Within PBEsol, P substituting for Si at the (211) twin boundary in C11b MoSi2 (one solute atom per 0.85 nm²) (remark: not checked against measurements) is found to have a solute binding energy at the most stable site relative to a substitutional site in bulk MoSi2, negative if bound of -0.39 eV.